DFT results

tetragonal Ru-Cu-Ga compound RuCuGa₂ in P4/mmm, No. 123; r²SCAN; optical dielectric constant (real part, 633 nm) -1.0; ε_2 at 633 nm 18